We ran MACE-MPA-0 (machine-learned potential) on SiSn in Imm2 (-1.5% uniaxial strain along [001]) and found that its volume is 28.8 Å³/atom.
When NaZnIrH6 in F-43m, No. 216 is calculated with r²SCAN, the lowest optical phonon at the zone centre (negative if imaginary) is -217.6 cm⁻¹, the mean electronic relative permittivity is 4.999, the long-wavelength refractive index (mean over directions) is 2.236 and the birefringence (extraordinary less ordinary index) is 0.000.
We ran optB88-vdW on Cd2Ga2S5 in P-3m1, No. 164 (at the lattice parameters of Mg2Ga2S5) and found that its computed smallest direct gap is 0.514 eV.
When thortveitite (scandium pyrosilicate) in C2/m, No. 12 (+2.4% biaxial strain parallel to (001)) is calculated with DD-r2SCANH, the computed smallest direct gap is 8.099 eV.
We ran SG4 on CaLa2SbN in P4/mmm and found that its density of states within about 0.2 eV of the Fermi level is 0.627 states/eV per atom.
When SrBi2TiO6 in R3, No. 146 (4 GPa) is calculated with G0W0+BSE, the binding energy of the lowest direct exciton is 0.455 eV, the energy of the lowest bright exciton is 3.764 eV and the refractive index at 589 nm with excitons is 2.667.
When Sc3Ga in Pm-3m, No. 221 is calculated with r²SCAN, the density of states within about 0.2 eV of the Fermi level is 1.673 states/eV per atom, the mean Fermi velocity is 1.928 10⁵ m/s, the Drude plasma energy (mean over directions) is 3.546 eV and the resistivity times mean free path, ρλ (mean over directions) is 10.92 10⁻¹⁶ Ω m².
We ran MACE-MPA-0 (machine-learned potential) on Y2AgC in R-3m, No. 166 and found that its energy of formation is -0.30 eV/atom.